First-principles data

Q: What does DFT-r2SCAN give for CaSe2O5 [C2/c]?
A: The ΔE<sub>f</sub> is -1.6 eV atom⁻¹.

Task: estimate the DFT-r2SCAN result for AsSc<sub>3</sub> [Cmcm].
Answer: ΔE<sub>f</sub> -0.8 eV atom⁻¹

Task: estimate the r²SCAN+rVV10 result for Cl<sub>6</sub>K<sub>3</sub>Pm [P2<sub>1</sub>/c].
Answer: ΔE<sub>f</sub> -2.5 eV atom⁻¹

Task: estimate the DFT-r2SCAN result for Al<sub>3</sub>Cu<sub>10</sub> [P6<sub>3</sub>/m].
Answer: ΔE<sub>f</sub> -0.2 eV atom⁻¹